{"compound": "3C-SiC", "space_group": "F-43m", "system": "substitutional rhodium on the silicon site, 3C polytype, charge 0, spin 1/2, about C3v symmetry, nucleus: C with 4 Si at 1.89 Å, 5.68 Å from the atom with the most spin", "method": "r²SCAN on HSE06 geometries", "net spin within the atom's Voronoi cell [electrons]": 0.002}
{"compound": "m-HfO2", "system": "defect pair of substitutional lutetium on the hafnium site and substitutional carbon on the oxygen site, charge +2, spin 1/2, on the O site with 3 Hf at a mean 2.08 Å, about C1 symmetry, nucleus: Lu with 6 O at 2.13 to 2.28 Å and 1 C at 2.65 Å, part of the defect, 2.65 Å from the atom with the most spin", "method": "PBEsol on HSE06 geometries", "net spin within the atom's Voronoi cell [electrons]": 0.002}